Si(100)-(2×1) slab fully F-capped at the dimers, one F per dimer atom, etch step (*Si)2(*SiF)Si• + SF6(g) → (*Si)2(*SiF)SiF + SF5(g) (the dangling bond taking F from SF6), surface unit cell of 1.18 nm² / RPBE//r2SCAN+rVV10 (remark: not checked against measurements) / E_ads before reaction (negative = bound) 0.23 eV / overall reaction energy, separated reactants to separated products -1.64 eV
α-cristobalite SiO2(101) with 4.9 single silanols per nm², etch step (*O)3Si(OH) + HCOOH(g) → (*O)2Si(OCHO)(OH) + *OH (HCOOH breaking the Si-O back bond), 1.63 nm² cell / rev-vdW-DF2//r2SCAN+rVV10 (remark: not checked against measurements) / adsorption energy E_ads before reaction (negative = exothermic) -0.79 eV / reaction energy from separated reactants to product 0.77 eV / ΔEr for the best of the sites examined (separated reactants to product) -0.13 eV
clean Si₀.₅Ge₀.₅(001)-(2×1) strained to Si (−2.0%), reaction BH3(g) → BH2* + H* (dissociative adsorption) at the two atoms of one dimer (bare Si and bare Si), surface cell area 2.36 nm² / HSE06-D3(BJ)//r2SCAN+rVV10 (remark: not checked against measurements; one random arrangement of the alloy) / E_ads before reaction (negative = bound) -2.07 eV / reaction energy relative to the separated reactants -1.99 eV